Calculated properties

| Compound | Space group | Theory | E_form [eV atom⁻¹] | measured |
|---|---|---|---|---|
| delafossite CuAlO₂ | R-3m, No. 166 | PBE+D3 | -2.07 | - |
| AlB2-type VB₂ | - | HSEsol | -0.84 | formation enthalpy -203.9 kJ/mol (hexagonal) |
| forsterite (Mg₂SiO₄) | - | rVV10 | -2.99 | formation enthalpy -2178.5 kJ/mol (forsterite, 298 K) |
| α-Na2B4O7 | P-1 | rVV10 | -2.46 | formation enthalpy -777.7 kcal/mol (298 K, crystalline) |
| Cd₁₂Ge₁₇B₈O₅₈ | P-4, No. 81 | r2SCANh | -1.90 | - |
| xenotime YPO₄ | - | r2SCAN+D3 | -3.34 | - |
| CoTiO3 | R-3 | optB88-vdW | -2.35 | formation enthalpy -1207.5 kJ/mol (trigonal, 298 K) |
| Ca3Al2Si3O12 | Ia-3d | B3LYP | -3.30 | formation enthalpy -6632.8 kJ/mol (grossular, 298 K, calorimetry) |